Computed values

HSE06 predicts that Sc$_{5}$InGaN$_{7}$ (R3m) has a theoretical bandgap energy of 1.36 eV.

In experiments on unstrained InF3 (R-3c), the band gap is 8.2 eV. PBEsol+D3(BJ) gives InF$_{3}$ (indium(III) fluoride) (R$\bar{3}$c) (-3% biaxial strain parallel to (0001)) a theoretical bandgap energy of 4.09 eV.

PBEsol+DMFT predicts that Ba$_{2}$LuRuO$_{6}$ (P4/mmm) has a theoretical bandgap energy of 0.00 eV.

HSE06 gives Ag$_{2}$ZnSnS$_{2}$Te$_{2}$ (P1) a theoretical bandgap energy of 0.00 eV.

LAK predicts that TaAu$_{5}$ (P4/mmm) (ε_[100] = -1.5%, uniaxial) has a theoretical bandgap energy of 0.00 eV.

As measured, WSi2 (hexagonal, P6222) has a band gap of 0.4 eV (film, thermal gap from intrinsic region above 800 K, metastable phase, sheet resistivity vs temperature). WC predicts that hexagonal tungsten disilicide (P6$_{2}$22) (ε_[0001] = +2%, uniaxial) (remark: doubtful: the gap is so narrow that the bands may be crossed or inverted) has a theoretical bandgap energy of 0.09 eV.

When Ga0.2In0.8Sb (alloy, F-43m) is measured, the band gap is 0.23 eV (polycrystal, 300 K, electrical and optical). r2SCAN predicts that In$_{4}$GaSb$_{5}$ (I$\bar{4}$) (remark: doubtful: the gap is so narrow that the bands may be crossed or inverted) has a theoretical bandgap energy of 0.07 eV.

optB88-vdW predicts that NaGeBiTe3 (P3m1) (+1% uniaxial strain along [0001]) has a theoretical bandgap energy of 0.97 eV.

r2SCAN predicts that MgLa2Zn3 (P4/mmm) (+4.5% shear strain between [110] and [001]) has a theoretical bandgap energy of 0.00 eV.

SCAN+rVV10 gives MgTiAg$_{4}$ (Cmmm) (ε_[100] = -1.5%, uniaxial) a theoretical bandgap energy of 0.00 eV.

rVV10 gives Mn$_{4}$AlC$_{2}$As (P$\bar{6}$m2) (ferromagnetic configuration) a theoretical bandgap energy of 0.00 eV.

mBEEF gives SnTa$_{3}$Se$_{6}$Te$_{2}$ (P3m1) (at p = 4.5 GPa) a theoretical bandgap energy of 0.00 eV.